(101) facet of anatase TiO2, fluorinated with 10.3 F per nm², ligand transfer F* + AlCl(CH3)2 → CH3* + AlFCl(CH3), which hands CH3 to a top Ti atom (originally bonded to 4 O and 2 F), periodic surface cell, 1.16 nm² in area by r²SCAN+rVV10 → interatomic C-Ti distance in the activated complex (bond made by the reaction) 2.13 Å, interatomic Al-F distance in the activated complex (bond made by the reaction) 1.70 Å, interatomic Al-C distance in the activated complex (bond cleaved by the reaction) 2.99 Å, interatomic F-Ti distance in the activated complex (bond cleaved by the reaction) 2.16 Å, lower bound on the imaginary frequency of the first-order saddle point 24 1/cm